1. CrVO4 (Pnc2, no. 30): r2SCAN+U crystal density 4.73 g/cm3
2. MnVF6 (R-3, no. 148): r2SCANh crystal density 3.46 g/cm3
3. CsNiVF6 (Imma): r2SCAN+U crystal density 4.24 g/cm3, E_compound − E_competing phases -21 meV/atom
4. Na2H(BH4) (Pmc21): r2SCAN crystal density 1.11 g/cm3, E_compound − E_competing phases 30 meV/atom, cohesive energy 2.83 eV/atom
5. Cs3HoTe3 (C2/m, no. 12): PBE crystal density 4.09 g/cm3, E_compound − E_competing phases 12 meV/atom
6. Mg2ZnP2 (Cmc2_1, no. 36): r2SCAN crystal density 3.24 g/cm3, E_compound − E_competing phases 58 meV/atom, cohesive energy 2.93 eV/atom
7. KBS2O8 (C2, no. 5): r2SCAN crystal density 2.57 g/cm3, cohesive energy 4.69 eV/atom
8. NiP2 (Pnma, no. 62): r2SCAN crystal density 4.49 g/cm3, E_compound − E_competing phases 62 meV/atom, cohesive energy 4.18 eV/atom [lab value: NiP2 (phase not stated): density = 4.7 g/cm³ (synthesised at 65 kbar)]
9. Sc6NiSi3 (Pmmm), no spin: PBE crystal density 3.59 g/cm3, cohesive energy 4.96 eV/atom, DOS at EF 0.82 per eV per atom
10. Fe2P (P-62m, no. 189): PBE crystal density 7.11 g/cm3, E_compound − E_competing phases 10 meV/atom, cohesive energy 4.90 eV/atom, DOS at EF 0.95 per eV per atom [lab value: density = 6.8 g/cm³ (300 K)]
11. vacancy-ordered double perovskite Rb2PtI6: r2SCAN+rVV10 crystal density 5.36 g/cm3, E_compound − E_competing phases -56 meV/atom, cohesive energy 2.74 eV/atom
12. SrLaTiMoO6 (P-1, no. 2): r2SCAN crystal density 6.18 g/cm3, cohesive energy 6.45 eV/atom